When Si substituting for Ti at the coincidence interface of C54 TiSi2(001) with N-terminated TiN(111) (one antisite atom per 1.38 nm², matched at 7:19 surface cells, rotated by 4.2°, TiN strained by -3.1% and -3.6%, with a the shortest axis and c the longest) is calculated with RPBE (remark: not checked against measurements; an idealized interface, with no sites tried inside the TiN), the segregation energy from a substitutional site in bulk TiSi2 (negative if bound) (most stable site) is -1.76 eV. When substitutional Mg_Ti at the coincidence-site interface of C54-structure TiSi₂(001) with 3C-SiC(111) terminated by Si (substitutional on Ti, 1.0 Å off the interface plane, area per solute 0.59 nm², surface cells matched 3:7, θ = 10.7°, ε(SiC) = 1.6% and 1%, a < b < c convention) is calculated with r2SCAN meta-GGA (remark: not checked against measurements; an idealized interface, with no sites tried inside the SiC), the segregation energy from a substitutional site in bulk TiSi2 (negative if bound) is -0.95 eV. We ran r2SCAN meta-GGA on Sb replacing Si at the Ta-terminated WC-type TaN(0001)/C54 TiSi₂(001) coincidence interface (substituting on the most open Si site, one solute atom per 1.38 nm², matched at 7:19 surface cells, rotated by 4.2°, TaN strained by -1.2% and -1.8%, with a the shortest axis and c the longest) (remark: not checked against measurements; an idealized interface, with no sites tried inside the TaN; the host has moments that may be an artifact) and found that its segregation energy from a substitutional site in bulk TiSi2 (negative if bound) is -0.23 eV. When As substituting for Si at the coincidence interface of C54 TiSi2(001) with N-terminated wurtzite AlN(000-1) (one solute atom per 0.79 nm², matched at 4:9 surface cells, rotated by 0.1°, AlN strained by 2.5% and 1.9%, with a the shortest axis and c the longest) is calculated with RPBE (remark: not checked against measurements; an idealized interface, with no sites tried inside the AlN), the segregation energy from a substitutional site in bulk TiSi2 (negative if bound) (most stable site) is -0.26 eV. We ran r2SCAN meta-GGA on C54 TiSi₂ with Co substituted on Ti sites at the (131) twin boundary (substituting on the most open Ti site, one solute atom per 0.73 nm², with a the shortest axis and c the longest) (remark: not checked against measurements) and found that its segregation energy from a substitutional site in bulk TiSi2 (negative if bound) is -0.66 eV.